Within HSE06 hybrid DFT, a neutral Mo-on-S antisite in WMoSTe3 in P3m1 (24-atom cell) (remark: doubtful) is found to have a cell spin magnetic moment of 0.500 Bohr magnetons and a maximum spin magnetic moment on a single atom of 0.262 Bohr magnetons.
the zirconium titanium selenide ZrTiSe4 in P2/m was studied in DFT-LDA, where its density of electronic states g(E) within roughly 0.2 eV on either side of the Fermi level equals 0.233 states/eV per atom.